Simulation summary

## K2InGaS4 (Pc)
DFT (r2SCAN) results
atomic volume: 27.2 A^3/atom

## K2HfF6 (P-62m)
optB86b-vdW results
remark: doubtful
harmonic average of the effective mass of holes over crystal directions: 8.156 m0

## HfTaAl4 (F-43m), Zr dopant on a Hf site, substitution level 1/4
hybrid DFT (HSE06) results
electronic density of states near the Fermi level (within about 0.4 eV): 0.353 states/eV per atom

## MnPd2O6 (P-31m), neutral O vacancy, 27-atom cell
TASK results
total magnetization of the cell: 9 Bohr magnetons
largest atomic spin magnetic moment: 3.253 Bohr magnetons

## Ba3CaSn2O9 (P-3m1)
DFT (r2SCAN) results
electronic density of states near the Fermi level (within about 0.4 eV): 0.819 states/eV per atom

## SrNi2Sb2 (P4/nmm)
DFT-PBEsol results
electronic density of states near the Fermi level (within about 0.4 eV): 0.582 states/eV per atom

## (111)-oriented cubic Mg2Si surface, film 7.3 angstroms in thickness
HSE06@PBE results
valence band maximum below the vacuum level: 3.68 eV

## FeCo8Ni3 (P-31m), (10-10) surface, 11.1 Å film
optB88-vdW results
electronic density of states near the Fermi level (within about 0.2 eV): 1.216 states/eV per atom
spin polarisation near the Fermi level: -72.19 %
largest atomic spin magnetic moment: 2.543 Bohr magnetons

## HfTa3Pt4Si4 (Pm)
DFT (r2SCAN) results
mass density: 14.62 g/cc
average nearest-neighbor distance: 2.492 Å
length of lattice vector a: 6.461 Å
unit-cell parameter b: 3.830 Å
unit-cell edge length c: 7.407 Å
conventional-cell β: 90.23 degrees

## Hf3Pt2PdZnIn2, (010)-oriented film, ~13 Å thick ({10-10} of the parent hexagonal lattice), outermost In replaced by Cd
DFT-PBEsol results
average nearest-neighbor distance: 2.651 Å
z_max − z_min of the atomic positions: 10.82 Å
distance from a substituted site to the nearest host atom in the film: 2.722 Å

## Co3PtPd (R3m)
EAM (force field) results
atomic volume: 12.7 A^3/atom

## MnGa2S3Te (P1)
HISS results
calculated widest band gap in the vicinity of the Fermi level: 2.999 eV
calculated occupied-unoccupied gap: 2.999 eV
largest atomic spin magnetic moment: 4.507 Bohr magnetons

## Ti2Nb2In, (010) film, about 11 Å thick (on the ordered crystal's own axes), with Ga for the outermost In
DFT-PBEsol results
average nearest-neighbor distance: 2.676 Å
z_max − z_min of the atomic positions: 8.738 Å
distance from a substituted site to the nearest host atom in the film: 2.691 Å

## Zn11CdS2Se10 (P1), dopant pair: middle
r2SCAN+SOC results
remark: doubtful: it includes the strain energy of another functional's geometry
defect–defect interaction energy (negative if attractive): -0.108 eV

## (110)-oriented Heusler NdCu2In surface, film 4.7 angstroms in thickness
DFT-PBEsol results
remark: doubtful
film thickness (nucleus to nucleus): 3.059 Å
closest atom–atom distance: 2.571 Å

## Li2MgRuO4 (P2/m), neutral native Li interstitial, 32 atoms per supercell
vdW-DF-cx results
total magnetization of the cell: 6.985 Bohr magnetons
largest atomic spin magnetic moment: 1.305 Bohr magnetons

## Au2Cu8Ge, (100)-oriented film, around 13 Å in thickness, indices relative to the ordered structure's axes, outermost Au exchanged for Ag
hybrid DFT (HSE06) results
calculated band gap Eg: 0.00 eV

## vacancy-ordered double perovskite Rb2PdBr6 (Fm-3m), (110) surface, 14.6 Å film
DFT (r2SCAN) results
valence band maximum below the vacuum level: 6.72 eV

## Mg2MnAu9 (P4/mmm), neutral Au-on-Mg antisite, 24 atoms per supercell
DFT (r2SCAN) results
electronic density of states near the Fermi level (within about 0.4 eV): 0.297 states/eV per atom
spin polarisation near the Fermi level: -9.53 %
total magnetization of the cell: 9.391 Bohr magnetons
largest atomic spin magnetic moment: 4.494 Bohr magnetons

## RuPt2 (I4/mmm), (001) surface, 5.8 Å film
hybrid DFT (HSE06) results
work function φ: 5.44 eV

## SrPtNiGa2 (P4/nmm), neutral Ga-site vacancy (4-fold site), 30 atoms per supercell
DFT (r2SCAN) results
average outward movement of the atoms coordinating the defect site: 0.073 Å
maximum atomic displacement in the host lattice: 0.084 Å

## Ba2PbRuO6 (I4/m), neutral O-site vacancy (6-fold site), 30 atoms per supercell
DFT (r2SCAN) results
maximum atomic displacement in the host lattice: 0.427 Å

## (11-20)-oriented Co2PtNiCu4 surface (P3m1), film 3.8 angstroms in thickness
optB88-vdW results
remark: doubtful: it includes the strain energy of another functional's geometry
surface energy: 2.29 J/m^2

## chalcopyrite AgAlS2
hybrid DFT (HSE06) results
calculated widest band gap in the vicinity of the Fermi level: 3.171 eV
calculated occupied-unoccupied gap: 3.171 eV
experiment: band gap = 3.13 eV (chalcopyrite)

## GaBNP, In substituting for Ga in a sheet, 1 in 8
DFT-PBEsol results
substitution energy E_sub: 0.94 eV

## (110)-oriented TaO surface (Pm-3m), film 6.9 angstroms in thickness
hybrid DFT (HSE06) results
calculated band gap Eg: 0.00 eV

## SnGe4SiN8 (I-4), Al dopant on a Ge site, substitution level 1/8
DFT-PBEsol results
calculated widest band gap in the vicinity of the Fermi level: 1.674 eV
calculated occupied-unoccupied gap: 0.000 eV

## SrCa4S5 (C2/m), (110) surface, 11.4 Å film
WC results
EA: 1.99 eV

## HfRhPtAl (I-4m2)
r2SCAN+SOC results
electronic density of states near the Fermi level (within about 0.4 eV): 0.272 states/eV per atom

## Sr2SnO4 (P42/ncm), Ir dopant on a Sn site, substitution level 1/4
hybrid DFT (HSE06) results
substitution energy E_sub: 3.14 eV

## Sr2Ir2GaSi (P4mm)
BEEF-vdW results
atomic volume: 23.6 A^3/atom

## YZnGa5 (P4/mmm)
r2SCAN+D3(BJ) results
electronic density of states near the Fermi level (within about 0.4 eV): 0.320 states/eV per atom